Calculated properties

FeRu₃Al₄ (space group I4/mmm) by r²SCAN => formation energy per atom -0.63 eV atom⁻¹
α-lithium aluminium hydride by HSE06 => calculated minimum direct band gap 6.05 eV, calculated energy gap including spin-orbit interaction 5.73 eV
Ca3Ni4Al4 (space group I-43m) by r²SCAN (remark: metallic, and in good metals electrons carry most of the heat) => ratio of bulk to shear moduli (K/G) 2.02, longitudinal sound velocity 5.93 km s⁻¹, transverse elastic wave velocity vt 3.24 km s⁻¹, Debye velocity 3.61 km s⁻¹, Debye temperature (ΘD) 409 K, minimum lattice thermal conductivity κ_min 1.0 W m-1 K-1
Ni₂Pt₃Zn (space group P4/mmm) by r²SCAN => CIELAB lightness 83, a* -1, CIELAB b* 0.00, CIELAB chroma C* 1
FrRbAg₂F₅ (space group P4/mmm) by r²SCAN => total ms (with SOC) 0.32 μB per formula unit
BaYAuTe₃ (space group C2/m) by r2SCAN+rVV10 => mean Ba Bader volume 27.5 Å³, mean Y Bader volume 16.3 Å³, mean Au Bader volume 28.9 Å³, mean Te Bader volume 40.9 Å³
Mg₄Pt₅Sb₄ (space group R3m) by r²SCAN => mean Mg Bader volume 5.9 Å³, mean Pt Bader volume 27.0 Å³, mean Sb Bader volume 24.7 Å³
Ca2Bi2O7 (space group Imma) by r2SCAN shifted to the HSE06 gap => refractive index in the long-wavelength limit 2.13, electronic contribution to the dielectric constant 4.55, refractive index at 589 nm 2.33, optical birefringence (λ → ∞) 0.013, optical birefringence at 589 nm 0.082, optical absorption edge at 1 μm⁻¹ (direct transitions only) 2.15 eV